DFT results

According to GGA-PBE, MgSe (space group P63mc) (on the lattice of MgS) has a static dielectric constant of 6.4.

According to GGA-PBEsol, AlGa2P3 (space group I-4m2) (+3% biaxial strain in the (001) plane, other dimensions held) has a static dielectric constant of 12.7.

At the LDA level, MgCdZn2O4 (space group Pmm2) (-3% biaxial strain in the (100) plane) (remark: doubtful) shows a static dielectric constant of 9.0.

According to GGA-PBEsol, tetragonal O2Zr (-2% biaxial strain in the (110) plane) has a static dielectric constant of 37.1. Measurements on unstrained O2Zr (tetragonal, P42/nmc) find a static permittivity of 26 (ceramic, 298 K, at 100 kHz).

At the GGA-PBEsol level, cubic SZn (+1.5% biaxial strain in the (110) plane) shows a static dielectric constant of 9.2. As measured, unstrained SZn (β, F-43m) has a static permittivity of 8.3.

At the LDA level, the gallium aluminum arsenide GaAl3As4 (space group Cm) (remark: doubtful) shows a static dielectric constant of 12.2.

At the GGA-PBE level, C5GeSi4 (space group R3m) shows a static dielectric constant of 10.7.

According to GGA-PBEsol, BC2N (space group P222_1) (-1.6% biaxial strain in the (010) plane) has a static dielectric constant of 6.6.

According to r²SCAN, the lutetium yttrium aluminum oxide LuYAl2O6 (space group Imm2) has a static dielectric constant of 26.2.

At the GGA-PBEsol level, the barium zirconium tin oxide Ba2ZrSnO6 (space group P4/mmm) (+1.5% uniaxial strain along [001]) shows a static dielectric constant of 36.7.

At the GGA-PBEsol level, B3NP2 (space group Imm2) (+3% biaxial strain in the (100) plane, other dimensions held) (remark: doubtful) shows a static dielectric constant of 9.9.

At the PBE+D3(BJ) level, CH (space group P-3m1) shows a static dielectric constant of 3.5.

At the GGA-PBEsol level, Li2O4Te (space group Cmcm) shows a static dielectric constant of 11.4.

At the GGA-PBE level, the scandium gallium nitride ScGaN2 (space group R-3m) (-0.5% biaxial strain in the (10-10) plane) shows a static dielectric constant of 51.6.

At the r²SCAN level, the indium gallium aluminum nitride In2GaAl3N6 (space group P3m1) shows a static dielectric constant of 9.9.

According to GGA-PBEsol, the magnesium zinc oxide MgZnO2 (space group R-3m) has a static dielectric constant of 16.2.